Calculated properties

compound & symmetry & system & functional & remark & result \\
\hline
Ag3PTe4 & Pmn21 & (100) surface, 8.6 Å film & SOGGA & doubtful: it includes the strain energy of another functional's geometry & surface energy γ 0.21 J m⁻² \\
wolframite-type InVO4 & P2/c & Fe substituting for In, 1 in 4 & DFT-LDA & doubtful: it includes the strain energy of another functional's geometry & energy of substitution 1.63 eV \\
L12 TiRh$_3$ & - & Mn atom occupying a Ti lattice site (MnTi), 1 in 8 & MACE-MPA-0 (machine-learned potential) & - & energy of substitution 2.09 eV \\
HfZrAsP & P-6m2 & - & r²SCAN & - & lattice parameter a 3.737 Å; lattice parameter c 12.63 Å \\
In2 La2 Se5 Te1 Zn2 & Pm & - & r²SCAN & - & mean atomic volume 31.7 Å³ per atom \\
PtNi$_2$Cu$_3$(11$\bar{2}$0) & No. 187 & 5.2 Å film & HISS & doubtful & E$_{vac}$ − E$_F$ 4.52 eV \\
MgAg2SiS4 & I-42m & - & r²SCAN & - & mean atomic volume 21.7 Å³ per atom \\
Sc$_3$Ti$_3$FeBi$_2$ & No. 189 & - & PET-OMat-S (machine-learned potential) & - & formation enthalpy -0.36 eV per atom \\
ordered MoSSe$_{0.5}$Te$_{0.5}$ & No. 12 & nanosheet, 1 layer & rVV10 & doubtful & harmonic mean of the directional hole effective masses 0.713 mₑ \\
SrLa$_2$Ag & No. 99 & - & r²SCAN & - & lattice parameter a 3.837 Å; lattice parameter c 9.566 Å \\
Hg$_3$S$_2$Se(010) & No. 36 & 10.9 Å film & PET-MAD-S 1.6 (machine-learned potential) & - & surface energy γ 0.20 J m⁻² \\
NaCoF$_3$(110) & No. 63 & 5.7 Å film & GGA-PBEsol & - & EA 3.91 eV \\
Mn$_2$Fe$_2$PtNi$_{11}$ & No. 10 & Co atom occupying a Fe lattice site (CoFe), 1 in 4 & MACE-MPA-0 (machine-learned potential) & - & energy of substitution 0.48 eV \\
CaRhN & No. 123 & - & r²SCAN & - & density of states within about 0.4 eV of the Fermi energy 0.379 states/eV per atom \\
CsTlF$_2$ & No. 12 & - & SevenNet-l3i5+D3(BJ) (machine-learned potential) & - & mean atomic volume 25.4 Å³ per atom \\
tin(IV) sulfide & No. 166 & - & TASK & - & m$_e$* 0.65 mₑ \\
tavorite-type VPO$_4$F & - & Ti atom occupying a vanadium lattice site (Ti$_{V}$), 1 in 4 & r²SCAN & - & net spin magnetisation per cell 3.001 μ_B; maximum site-projected spin moment 1.008 μ_B \\
Ca$_2$MgO$_3$ & No. 71 & S atom occupying an O lattice site (SO) (site 2 of 2), 1 in 15 & r2SCAN+rVV10 & - & theoretical maximum gap around the Fermi energy 4.378 eV; theoretical electronic gap between occupied and empty levels 4.378 eV \\
LaYCu$_2$ & No. 123 & - & GGA-PBEsol & - & density of states within about 0.4 eV of the Fermi energy 0.872 states/eV per atom \\
Zr3Ti3CoSe2 & P31m & - & r²SCAN & - & density of states within about 0.4 eV of the Fermi energy 0.748 states/eV per atom \\
YIrGe(010) & No. 62 & 6.4 Å film & GGA-PBEsol & - & surface energy γ 1.73 J m⁻² \\
SrCo$_2$GeP & No. 107 & - & HSE & - & density of states within about 0.4 eV of the Fermi energy 0.287 states/eV per atom \\
BaLaCuS$_3$ & No. 62 & - & vdW-DF-C09 & - & theoretical maximum gap around the Fermi energy 1.027 eV; theoretical electronic gap between occupied and empty levels 1.027 eV \\
Ta$_6$Nb$_5$ & No. 12 & - & PET-OMAD-S (machine-learned potential) & - & bulk modulus B$_0$ 162 GPa \\
Li$_4$Ca$_3$Si$_2$N$_6$ & No. 12 & C atom occupying a N lattice site (CN) (4-fold site), 1 in 12 & AM05 & - & net spin magnetisation per cell 0.999 μ_B; maximum site-projected spin moment 0.245 μ_B \\
TaMo$_3$ & No. 123 & neutral Mo monovacancy (VMo) (site 1 of 4), 32-atom cell, Ta-rich & r²SCAN & - & E$_f$ 3.47 eV \\
CaPdBN & P4/nmm & - & DFT-LDA & - & theoretical band gap 0.00 eV \\
ZrRh$_6$Ge$_4$ & No. 187 & Sn atom occupying a Ge lattice site (SnGe) (6-fold site), 12.5% Sn & r²SCAN & - & lattice parameter a 7.201 Å; lattice parameter c 3.761 Å; average of the 6 shortest interatomic distances from the doping site 2.602 Å; atomic volume change ΔΩ/Ω$_0$ 2.381 % \\
Hf$_2$ZrCr$_2$N$_5$ & No. 166 & neutral N monovacancy (VN) (next to 6 Cr), 40-atom cell, from the pure elements & GGA-PBEsol & - & E$_f$ 1.21 eV \\
La2PdZnAs2O2 & P-4m2 & Sn substituting for As, 1 in 8 & optB88-vdW & doubtful: it includes the strain energy of another functional's geometry & energy of substitution 0.58 eV \\
La$_2$BiSbO$_4$Te$_2$ & No. 38 & - & r²SCAN & - & mean atomic volume 20.8 Å³ per atom \\
Rh$_3$Sn$_4$ & No. 12 & - & GGA-PBEsol & - & mean atomic volume 19.6 Å³ per atom \\